silicon (100)-(2×1) with a single hydrogen on each dimer atom, etch step (*Si)2(*SiH)SiF + HF(g) + HF(g) → (*Si)2SiF2 + *SiH2 + HF(g) (HF breaking the Si-Si dimer bond, with a second HF as the proton's relay), in-plane supercell area: 1.18 nm2 | r²SCAN+rVV10 (remark: other bonds change too; the product probably lies well above its usual form) | zero-point energy correction to the reaction energy, from separated reactants to separated products: -0.03 eV
clean Si(001)-2×1, reaction SiCl2(g) → SiCl2* (addition to dangling bonds; the Si atom bridges the two sites) at neighbouring atoms of two dimers in one row (bare Ge and bare Ge), 2.36 nm² cell | r²SCAN+rVV10 (remark: a state with two lone dangling bonds may have a lower, spin-polarized form) | ZPE contribution to the overall reaction energy, from the separated reactants to the product: 0.07 eV
amorphous SiO$_{2}$ functionalized with Si-CH$_{3}$ at 4.1 groups per nm², etch step (*O)3Si(CH3) + H2O(g) → (*O)2Si(CH3)(OH) + *OH (H2O breaking the Si-O back bond), at the Si atom initially coordinated to three O at 1.62, 1.64 and 1.67 Å and one C at 1.85 Å, breaking the 1.62 Å bond, 1.45 nm² supercell | r²SCAN+rVV10 (remark: may include the release of crowding strain; one patch of a glass that a learned potential made; one site of one small amorphous model) | ZPE(product) − ZPE(separated reactants): 0.09 eV